{"formula": "B2 ScCu", "sg": "Pm-3m", "xc": "GGA-PBEsol", "elastic tensor component C44 [GPa]": 54.03, "Voigt-Reuss-Hill Poisson ratio ν_VRH": 0.308, "longitudinal sound velocity vl (polycrystalline) [km s⁻¹]": 5.392, "transverse acoustic velocity vT in polycrystalline form [km s⁻¹]": 2.838, "elastic-constant Debye temperature TD [K]": 371.5}
{"formula": "Sc₃YP₄", "sg": "R-3m, #166", "xc": "PET-OMAD-S (machine-learned potential)", "elastic tensor component C44 [GPa]": 81.67, "Voigt-Reuss-Hill Poisson ratio ν_VRH": 0.221, "longitudinal sound velocity vl (polycrystalline) [km s⁻¹]": 6.780, "transverse acoustic velocity vT in polycrystalline form [km s⁻¹]": 4.056, "elastic-constant Debye temperature TD [K]": 500.4}